Formula, Symmetry, Theory, Remark, Result
zirconium titanium nickel arsenide Zr2TiNi4As4, Pm, r2SCAN, -, elastic constant (C11) 213 GPa; elastic constant (C12) 99.1 GPa; elastic constant (C13) 99.9 GPa; elastic constant (C22) 230 GPa; elastic constant (C23) 109 GPa; elastic constant (C33) 255 GPa
ordered Ba0.5Ca1.5Mg, P4/mmm, r2SCAN, -, elastic constant (C11) 28.6 GPa; elastic constant (C12) 12.1 GPa; elastic constant (C13) 13.6 GPa; elastic constant (C33) 30.7 GPa; elastic constant (C44) 15.2 GPa; elastic constant (C66) 16.2 GPa
Rb2Pd(NO2)2Cl2, Cmce, r2SCAN, -, elastic constant (C44) 8.9 GPa; elastic constant (C55) 7.9 GPa; elastic constant (C66) 6.2 GPa
CaNi2O4, P-1, r2SCAN+U, -, elastic constant (C45) -1.5 GPa; elastic constant (C46) -4.3 GPa; elastic constant (C56) -9.7 GPa
Ag5Al4, P-1, r2SCAN, -, elastic constant (C45) -0.4 GPa; elastic constant (C46) -11.0 GPa; elastic constant (C56) 0.4 GPa
Ca(N3)2·2H2O, P2_1/c, r2SCAN+rVV10, -, elastic constant (C44) 11.7 GPa; elastic constant (C55) 15.6 GPa; elastic constant (C66) 30.9 GPa; elastic constant (C15) 10.9 GPa; elastic constant (C25) 4.0 GPa; elastic constant (C35) 7.5 GPa
gibbsite Al(OH)3, P2_1/c, r2SCAN+rVV10, -, elastic constant (C11) 134 GPa; elastic constant (C12) 68.0 GPa; elastic constant (C13) 9.3 GPa; elastic constant (C22) 150 GPa; elastic constant (C23) 5.9 GPa; elastic constant (C33) 142 GPa
Hf2MoAu, P4/mmm, r2SCAN, -, elastic constant (C11) 252 GPa; elastic constant (C12) 131 GPa; elastic constant (C13) 118 GPa; elastic constant (C33) 212 GPa; elastic constant (C44) 52.5 GPa; elastic constant (C66) 45.3 GPa
β-LiUO2(AsO4), -, r2SCAN, -, elastic constant (C11) 68.8 GPa; elastic constant (C12) 27.4 GPa; elastic constant (C13) 48.3 GPa; elastic constant (C22) 63.9 GPa; elastic constant (C23) 53.8 GPa; elastic constant (C33) 115 GPa
Sr-Pd-Pt compound Sr3Pd2Pt7, R-3m, r2SCAN, -, elastic constant (C11) 228 GPa; elastic constant (C12) 104 GPa; elastic constant (C13) 94.7 GPa; elastic constant (C33) 242 GPa; elastic constant (C44) 53.7 GPa; elastic constant (C14) 9.0 GPa
strontium silver fluoride SrAg2F4, C2/m, r2SCAN, -, elastic constant (C46) 1.4 GPa
Ca-Mg-Rh-Ga compound Ca2MgRh4Ga3, P-4m2, r2SCAN, -, elastic constant (C11) 148 GPa; elastic constant (C12) 69.3 GPa; elastic constant (C13) 91.7 GPa; elastic constant (C33) 145 GPa; elastic constant (C44) 27.9 GPa; elastic constant (C66) 41.3 GPa
Zn2GaSbO6, R3, r2SCAN, -, elastic constant (C15) 10.5 GPa
yttrium silver silicide Y2Ag2Si3, Cmcm, r2SCAN, -, elastic constant (C44) 64.0 GPa; elastic constant (C55) 77.0 GPa; elastic constant (C66) 56.4 GPa
Ba-Ca-Ag-Bi compound Ba2CaAg3Bi4, P-4m2, r2SCAN+rVV10, -, elastic constant (C11) 71.7 GPa; elastic constant (C12) 35.2 GPa; elastic constant (C13) 32.6 GPa; elastic constant (C33) 72.0 GPa; elastic constant (C44) 22.8 GPa; elastic constant (C66) 19.4 GPa
SrAl2TeO6, C2/c, r2SCAN, -, elastic constant (C11) 126 GPa; elastic constant (C12) 54.6 GPa; elastic constant (C13) 53.1 GPa; elastic constant (C22) 90.4 GPa; elastic constant (C23) 39.1 GPa; elastic constant (C33) 218 GPa
C7H12Ag3N3O6S, P-1, r2SCAN+rVV10, -, elastic constant (C11) 62.7 GPa; elastic constant (C12) 24.1 GPa; elastic constant (C13) 38.8 GPa; elastic constant (C22) 62.6 GPa; elastic constant (C23) 25.7 GPa; elastic constant (C33) 39.1 GPa
CaAgP, P21/m, r2SCAN, -, elastic constant (C11) 128 GPa; elastic constant (C12) 43.5 GPa; elastic constant (C13) 42.6 GPa; elastic constant (C22) 138 GPa; elastic constant (C23) 47.6 GPa; elastic constant (C33) 125 GPa
La-Pd-Cu compound La2Pd2Cu3, C2/m, r2SCAN, -, elastic constant (C11) 132 GPa; elastic constant (C12) 64.7 GPa; elastic constant (C13) 51.4 GPa; elastic constant (C22) 125 GPa; elastic constant (C23) 59.7 GPa; elastic constant (C33) 94.3 GPa
monoclinic FeAsO4, -, r2SCAN+U, -, elastic constant (C11) 136 GPa; elastic constant (C12) 50.4 GPa; elastic constant (C13) 74.3 GPa; elastic constant (C22) 146 GPa; elastic constant (C23) 55.2 GPa; elastic constant (C33) 134 GPa
Ba5Si2Sb, I4/mcm, r2SCAN, -, elastic constant (C11) 56.0 GPa; elastic constant (C12) 17.4 GPa; elastic constant (C13) 18.3 GPa; elastic constant (C33) 38.3 GPa; elastic constant (C44) 18.4 GPa; elastic constant (C66) 20.3 GPa
Ti5Co, P63/mmc, r2SCAN, -, elastic constant (C11) 206 GPa; elastic constant (C12) 73.8 GPa; elastic constant (C13) 94.2 GPa; elastic constant (C33) 176 GPa; elastic constant (C44) 45.9 GPa
MgTiSiO5, P1, r2SCAN, -, elastic constant (C11) 300 GPa; elastic constant (C12) 91.4 GPa; elastic constant (C13) 53.7 GPa; elastic constant (C22) 234 GPa; elastic constant (C23) 71.2 GPa; elastic constant (C33) 198 GPa
titanium molybdenum selenide Ti4MoSe4, I4/m, r2SCAN, -, elastic constant (C16) 3.4 GPa
Ba2Cu2US5, C2/m, r2SCAN, -, elastic constant (C46) 4.0 GPa
MnTa2Te4, C2/m, r2SCAN, -, elastic constant (C46) -2.7 GPa
Ti-V-Ga compound Ti2VGa, P4/mmm, r2SCAN, -, elastic constant (C11) 152 GPa; elastic constant (C12) 118 GPa; elastic constant (C13) 117 GPa; elastic constant (C33) 157 GPa; elastic constant (C44) 75.1 GPa; elastic constant (C66) 89.2 GPa
Sr3Mn2Cu2As4, P-3m1, r2SCAN, -, elastic constant (C11) 130 GPa; elastic constant (C12) 35.8 GPa; elastic constant (C13) 28.9 GPa; elastic constant (C33) 103 GPa; elastic constant (C44) 40.3 GPa; elastic constant (C14) 3.9 GPa
samarium tantalum oxide SmTaO4, C2/c, r2SCAN, -, elastic constant (C44) 71.2 GPa; elastic constant (C55) 82.1 GPa; elastic constant (C66) 62.8 GPa; elastic constant (C15) 19.7 GPa; elastic constant (C25) -1.2 GPa; elastic constant (C35) -23.1 GPa
C7H8AuBrN2, P-1, r2SCAN+rVV10, -, elastic constant (C45) 1.3 GPa; elastic constant (C46) -1.6 GPa; elastic constant (C56) 1.4 GPa
Cu2Au2Ge, C2/m, r2SCAN, elastically unstable, elastic constant (C44) 8.1 GPa; elastic constant (C55) 19.8 GPa; elastic constant (C66) 17.9 GPa; elastic constant (C15) -8.1 GPa; elastic constant (C25) -21.3 GPa; elastic constant (C35) 3.9 GPa
Y6PtTe3S2, C2/m, r2SCAN+rVV10, -, elastic constant (C44) 53.3 GPa; elastic constant (C55) 53.1 GPa; elastic constant (C66) 42.4 GPa; elastic constant (C15) -18.7 GPa; elastic constant (C25) 17.5 GPa; elastic constant (C35) -2.3 GPa